* monoclinic Na₃AgF₇ (Cm): r²SCAN electron effective mass 6.20 electron masses